Simulation summary

r²SCAN+rVV10 gives RhPS$_4$ (P$\bar{1}$) (T/K = 600) a median v$_g$ of heat-carrying phonons along the direction of lowest κ of 1.1 km s⁻¹ and a median lifetime of heat-carrying phonons along the direction of lowest thermal conductivity of 7.8 ps.

r2SCAN predicts that 2H-WS2 (P63/mmc) has an electron-phonon contribution to the band gap temperature coefficient at 300 K (fixed lattice) of -0.17 meV/K, an explicit (electron-phonon) part of the zero-point shift of E$_g$ of -33 meV and an electron-phonon renormalization of the band gap at 300 K (fixed lattice) of -64 meV.

r²SCAN+SOC predicts that CB electrons in CaLa$_2$PtO$_6$ (P2$_1$/c) has a Seebeck coefficient S at T = 600 K and doping concentration 1e+18 cm⁻³ of -796 μV/K, a Seebeck coefficient S at T = 600 K and doping concentration 1e+19 cm⁻³ of -597 μV/K, a Seebeck coefficient S at T = 600 K and doping concentration 1e+20 cm⁻³ of -399 μV/K and a Seebeck coefficient S at T = 600 K and doping concentration 1e+21 cm⁻³ of -205 μV/K.

r2SCAN predicts that Ho$_2$HfS$_5$ (Pnma) has a highest lattice vibrational frequency of 371 cm⁻¹, an ω$_{LO}$,max at Γ of 371 cm⁻¹, an arithmetic mean of the phonon frequencies of 200 cm⁻¹, a T$_D$ derived from the average phonon frequency of 383 K, a max. phononic bandgap width of 0 cm⁻¹ and an energy of zero-point lattice vibrations of 37.2 meV per atom.